Calculated properties

Task: estimate the HSE06 result for a (110)-oriented surface of monoclinic Ca2Ru3O8 [C2/m, #12] (O termination above O and Ca, from the bulk band edges).
Answer: ionisation energy 5.43 eV

Task: estimate the r²SCAN+rVV10 result for the (0001) surface of BaMg2Sb2 [P-3m1] (ending in Mg over Sb, from the bulk band edges).
Answer: ionisation energy 4.14 eV

Q: What does r²SCAN+U give for a (10-1)-oriented surface of triclinic cobalt pyroborate [P-1, #2] (O termination above CoB, from the bulk band edges)?
A: The ionisation energy is 6.06 eV.

Q: What does r²SCAN+rVV10 give for a (010)-oriented surface of orthorhombic thallium lead iodide [Cmcm, #63] (half a layer of Tl termination above 2 I, from the bulk band edges)?
A: The ionisation energy is 5.53 eV.

Task: estimate the HSE06 result for a (110)-oriented surface of luzonite Ga3AlAs4 (Ga2As2 termination above GaAlAs2, from the bulk band edges).
Answer: ionisation energy 5.45 eV

Q: What does r2SCAN give for a (010)-oriented surface of orthorhombic Sr2Ga2O5 [Pbca, #61] (Sr termination above half a layer of Sr and O, from the bulk band edges)?
A: The ionisation energy is 3.35 eV.

Task: estimate the r2SCAN result for a (001)-oriented surface of triclinic BaCa(O2)2 [P-1, #2] (half a layer of O termination above Ba, from the bulk band edges).
Answer: ionisation energy 3.42 eV

Task: estimate the HSE06 result for a (211)-oriented surface of B2 barium sulphide (BaS termination above BaS, from the bulk band edges).
Answer: ionisation energy 4.62 eV
Experiment gives BaS (cubic, Fm-3m) an ionisation energy of 4.9 eV (298 K, photoelectric threshold).